Computed values

Formula; Space group; Functional; Result; measured
Ag2CdPdCl6; P1; r2SCAN+rVV10; "E_above_hull 55 meV per atom; E_coh 2.85 eV atom⁻¹; theoretical density 4.62 g/cc"; -
Ba5Ga4Se10; No. 42; r2SCAN+rVV10; "electron effective mass m_e* along the a direction 0.58 m_0; electron mass parallel to the b-axis 0.72 m_0; electron effective mass along c 0.96 m_0"; -
SrMn2PN2; No. 4; DFT-r2SCAN; volume 18 Å³ per atom; -
Ca3Mg4Pt4; No. 71; DFT-r2SCAN; DOS at the Fermi level 0.34 per eV per atom; -
PdAs2; No. 15; DFT-r2SCAN; bulk elastic modulus 89 GPa; -
Hf3Ti3CoTe2; No. 189; DFT-r2SCAN; "dip position in the reflection spectrum 460 nm; reflectance at the dip 45 %"; -
Sr4MoO6; No. 15; r2SCAN+U shifted to the HSE06 gap; "n (E ∥ b, λ = 589 nm) 1.96; n (λ = 589 nm, E at 13° to c) 2.02; real part of the refractive index at 589 nm with the electric field 14° off the a axis 2.16"; -
MgCoTeO6; P-31c; DFT-HSE06; "calculated min. direct gap 2.67 eV; calculated fundamental gap including spin–orbit effects 2.66 eV"; -
Ca2AgGa6; No. 12; DFT-r2SCAN; bulk elastic modulus 61 GPa; -
C8H13N3O5; P21; r2SCAN+rVV10; volume 8 Å³ per atom; -
CaLa3Pt8; No. 160; DFT-r2SCAN; "plasma frequency ω_p 3.22 eV; Fermi velocity v_F (rms) 3.88 ×10⁵ m/s; product of electrical resistivity ρ and carrier mean free path λ 19.3 ×10⁻¹⁶ Ω m²; minimum plasma energy ħω_p 3.17 eV; ω_p,max 3.30 eV; ρλ product along the best axis 18.5 ×10⁻¹⁶ Ω m²"; -
GdCrCl6; No. 5; DFT-HSE06; calculated min. direct gap 4.17 eV; -
orange HgI2; P42/nmc; r2SCAN+rVV10; "E_above_hull 5 meV per atom; E_coh 1.54 eV atom⁻¹; theoretical density 6.25 g/cc; DFT+SOC formation energy -0.328 eV atom⁻¹"; "HgI2 (red α, tetragonal, P42/nmc): formation enthalpy -0.3641 eV/atom; HgI2 (α, tetragonal, P42/nmc): density 6.4 g/cm³"
HfNiCuSi2; No. 119; DFT-r2SCAN; "V_zz at the Hf nucleus 4.53 ×10²¹ V/m²; quadrupole asymmetry parameter for hafnium 0.00; absolute value of eQV_zz/h at the hafnium nucleus 369 MHz; highest nuclear quadrupole resonance frequency of hafnium 79.1 MHz; V_zz at the Ni nucleus 0.61 ×10²¹ V/m²; quadrupole asymmetry parameter for nickel 0.00"; -
CaB2TeO6; No. 148; r2SCAN shifted to the HSE06 gap; "absorption threshold for vertical transitions at α = 1 μm⁻¹ 4.17 eV; calculated energy difference ΔE (absorption onset minus band gap) 0.01 eV; absorption threshold for vertical transitions at α = 10 μm⁻¹ 4.26 eV; α_direct at λ = 589 nm 0.00 per μm; ideal PCE at 0.5 μm absorber thickness (direct transitions only) 0.0 %"; -
CuZnF4; C2/c; DFT-r2SCAN; "ratio of bulk modulus to shear modulus 2.13; compressional wave velocity 4.68 km s⁻¹; transverse wave speed c_T 2.51 km s⁻¹; Debye velocity 2.81 km s⁻¹; Debye temperature T_D 372 K; minimal lattice thermal conductivity (k_min) 1.1 W/m-K"; -
SrCuSi2; No. 11; DFT-r2SCAN; "V_zz at the Sr nucleus -2.03 ×10²¹ V/m²; quadrupole asymmetry parameter for strontium 0.88; absolute value of eQV_zz/h at the strontium nucleus 15.0 MHz; highest nuclear quadrupole resonance frequency of strontium 2.33 MHz; V_zz at the Cu nucleus -1.97 ×10²¹ V/m²; quadrupole asymmetry parameter for copper 0.53"; -
V8W3Al; No. 160; DFT-r2SCAN; interband ε_2 averaged over 800–2500 nm 51; -
Ti4N3S; No. 194; DFT-r2SCAN; "V_zz at the S nucleus 3.99 ×10²¹ V/m²; quadrupole asymmetry parameter for sulfur 0.00; absolute value of eQV_zz/h at the sulfur nucleus 6.69 MHz; highest nuclear quadrupole resonance frequency of sulfur 3.35 MHz"; -
LaCuSeS; No. 14; DFT-r2SCAN; "44 component of the elastic stiffness tensor in Voigt notation 44.4 GPa; 55 component of the elastic stiffness tensor in Voigt notation 33.3 GPa; 66 component of the elastic stiffness tensor in Voigt notation 45.5 GPa; 15 component of the elastic stiffness tensor in Voigt notation 2.0 GPa; 25 component of the elastic stiffness tensor in Voigt notation -1.9 GPa; 35 component of the elastic stiffness tensor in Voigt notation -4.7 GPa"; -
C8H16Ba2O14; No. 2; r2SCAN+rVV10; "Ba 5p orbital occupancy per atom 6.0; Ba 5p-band center vs. VBM (occupied states) -10.06 eV; H 1s orbital occupancy per atom 0.4; H 1s-band center vs. VBM (occupied states) -6.14 eV; C 2p orbital occupancy per atom 2.2; C 2p-band center vs. VBM (occupied states) -4.75 eV"; -
SrP2O6; No. 14; DFT-HSE06; calculated energy gap 7.5 eV; SrP2O6 (amorphous): optical gap 6.8 eV (VUV transmission edge)
C4H12N6O4S2; No. 15; r2SCAN+rVV10; "N 2p orbital occupancy per atom 3.6; N 2p-band center vs. VBM (occupied states) -5.11 eV; S 3p orbital occupancy per atom 3.8; S 3p-band center vs. VBM (occupied states) -4.17 eV"; -
Fe3Cr2P6TeO24; No. 146; r2SCAN+U; "shortest P–O bond length 1.49 Å; shortest Fe–O bond length 1.91 Å; shortest Cr–O bond length 1.97 Å; shortest Te–O bond length 2.12 Å"; -